First-principles data

With PBEsol ΔSCF on r2SCAN+rVV10 geometries, we obtain for a surface Ti atom (bonded to 5 O, and to N of the adsorbate; 1.6 Å below the adsorbate-free surface's top heavy atom) beside intact adsorbed aniline on hydroxylated anatase TiO2(001), with 4.7 terminal OH per nm² (coverage 0.78 per nm²) (remark: the real surface's full reconstruction is left out; less sure, as electrons probably drifted into a level that the hole pulls down; less sure for a transition metal in a compound) a Ti 2p3/2 binding energy shift relative to the substrate peak of -0.18 eV.
Calculations on a surface Ti atom (bonded to 5 N, and to Al of the adsorbate; 0.1 Å below the adsorbate-free surface's top heavy atom) beside the adsorbed product of the step AlMe3 → AlMe2* + Me* on clean TiN(100) surface (adsorbed at an areal density of 0.86/nm²) with r2SCAN ΔSCF on r2SCAN+rVV10 geometries (remark: its lab check passed, but had no case like this; the program warned about the relaxation's electronic state; the product may have lower forms) yield a Ti 2p3/2 binding energy shift relative to the substrate peak of -0.07 eV, an initial-state component of the Ti 2p3/2 binding energy shift with respect to the substrate line of -0.20 eV and a Ti 2p3/2 final-state shift vs. the substrate line of 0.13 eV.